{"compound": "Hf₂Se₄I₃Br", "space_group": "P1", "method": "r2SCAN+D3(BJ)", "V/N [Å3/atom]": 31.2}
{"compound": "HfTaAlC", "space_group": "P-6m2", "method": "HSE06", "electronic density of states near the Fermi level (within about 0.2 eV) [states/eV per atom]": 0.251}
{"compound": "RbAlBr₃Cl₃", "space_group": "P1", "method": "PBEsol", "remark": "doubtful", "electron band mass [m_e]": 1.51}
{"compound": "Na₄AuI₂Cl", "space_group": "P2/m", "method": "r2SCAN+D3(BJ)-ATM+SOC", "theoretical lowest direct bandgap [eV]": 2.717}